Computed values

At the r2SCAN meta-GGA level, half-Heusler MgPdSb (F-43m) shows a bulk modulus B of 91 GPa. At the r²SCAN+U level, Cs2VF5 (Pnma) shows a bulk modulus B of 32 GPa.